Computed values

Formula	Method	Remark	Cahill-Pohl minimum thermal conductivity at 300 K [W/m·K]	Cahill-Pohl minimum thermal conductivity at high temperature [W/m·K]	Longitudinal speed of sound [km s⁻¹]	S-wave velocity [km s⁻¹]
amorphous La41Zr30Ta29 oxide	r2SCAN+rVV10	a learned potential made the glass	0.84	0.92	4.74	2.43
amorphous 57.1HfO2–20Y2O3–19.3Ta2O5–3.6La2O3 (mol%)	r2SCAN+rVV10	a learned potential made the glass	0.88	0.97	4.74	2.45
amorphous Ta75Ti25 oxide	r2SCAN+rVV10	a learned potential made the glass	0.82	0.89	4.35	2.34
amorphous 86.4HfO2–8La2O3–5.7Al2O3 (mol%)	r2SCAN+rVV10	a learned potential made the glass	0.91	1.0	4.85	2.53